Simulation summary

DFT-PBEsol run on Ag3Ni3Sn2 (space group P-4m2) finished: heat of formation = 0.0 eV atom⁻¹
PET-OMat-S+D3(BJ) (machine-learned potential) run on Cs3La3Si2Cl4 (space group Cc) finished: lowest zone-center optical phonon frequency (negative if imaginary) = 23.33 cm⁻¹
PBE+D3(BJ) run on WSSe (space group P-3m1), +2.4% biaxial strain in the (0001) plane finished: average volume per atom = 19 Å³ per atom
PET-OMat-S (machine-learned potential) run on PtLi4 (space group Im-3m) finished: isotropic shear modulus μ (Hill approximation) = 14.66 GPa, Hill-averaged Young's modulus = 38.27 GPa, single-crystal elastic constant C11 = 54.92 GPa, single-crystal elastic constant C12 = 21.79 GPa, single-crystal elastic constant C44 = 13.51 GPa, ν (Hill average) = 0.306
RPBE run on CsLiMoSe4 (space group F-43m) finished: CBM effective mass = 3.26 m₀
SevenNet-l3i5 (machine-learned potential) run on LiAg3 (space group I4/mmm) finished: heat of formation = -0.2 eV atom⁻¹
DFT-PBEsol run on Ni3SSe2 (space group Cmcm) (remark: doubtful: it includes the strain energy of another functional's geometry) finished: heat of formation = -0.2 eV atom⁻¹
DFT-PBEsol run on Pb2HfZrO6 (space group P4mm), +0.8% equibiaxial strain in (110) finished: total energy per atom referenced to zero strain = 1.334 meV per atom, mean in-plane stress σ∥ (positive = tensile) = 2.120 GPa
HSE03 run on LuAl3O6 (space group R3) finished: theoretical minimum direct band gap = 6.656 eV
DFT-HSE06 run on HfGeSiO6 (space group P2) finished: theoretical band gap Eg = 6.2 eV
DFT-PBEsol run on Zr2MoRu3Si3 (space group Amm2) finished: DOS near EF (about ±0.2 eV) = 0.582 states/eV per atom
PBE+D3(BJ) run on Re4S3Se3Te2 (space group Pm) finished: average volume per atom = 20 Å³ per atom